With Meep, on r2SCAN, we obtain for Fe3O2(O2)3 [R-3m] a wire-grid polarizer extinction ratio at 193 nm of 9.1 dB and a transmission of the wire grid at 193 nm of 30 %.

With Meep, on r2SCAN with the gap of HSE06, we obtain for BaCaSbI [R3m] a wire-grid polarizer extinction ratio at 193 nm of 22.2 dB and a transmission of the wire grid at 193 nm of 28 %.

With Meep, on r2SCAN, we obtain for pyrite-type NiS2 [Pa-3] (gap: own, wavelength: 193, period: 100, width: 30, height: 150) a wire-grid polarizer extinction ratio at 193 nm of 37.0 dB and a transmission of the wire grid at 193 nm of 24 %.

Calculations on Hg3TaW2S6 [Amm2] (gap: HSE06, wavelength: 193, period: 100, width: 30, height: 150) with Meep, on r2SCAN+rVV10 yield a wire-grid polarizer extinction ratio at 193 nm of 25.6 dB and a transmission of the wire grid at 193 nm of 29 %.

With Meep, on r2SCAN+U with the gap of HSE06, we obtain for CrTi2V2O8 [P1] a wire-grid polarizer extinction ratio at 193 nm of 35.9 dB and a transmission of the wire grid at 193 nm of 26 %.

With Meep, on r2SCAN with the gap of G0W0 from r2SCAN, we obtain for PbHfO3 [R-3] (gap: G0W0, wavelength: 193, period: 100, width: 30, height: 150) a wire-grid polarizer extinction ratio at 193 nm of 38.3 dB and a transmission of the wire grid at 193 nm of 20 %.

With Meep, on r2SCAN, we obtain for MgTaN2 [I41/amd] a wire-grid polarizer extinction ratio at 193 nm of 35.5 dB and a transmission of the wire grid at 193 nm of 25 %.

With an index that was given by hand, we obtain for TaSbO4 [Pna21] (gap: HSE06, wavelength: 193, period: 100, width: 30, height: 150) (remark: with an index that was given by hand) a wire-grid polarizer extinction ratio at 193 nm of 59.5 dB, a transmission of the wire grid at 193 nm of 28 %, a 193 nm refractive index (RI) of the film of 2.21 and an Im(ñ) of the film at 193 nm of 1.18.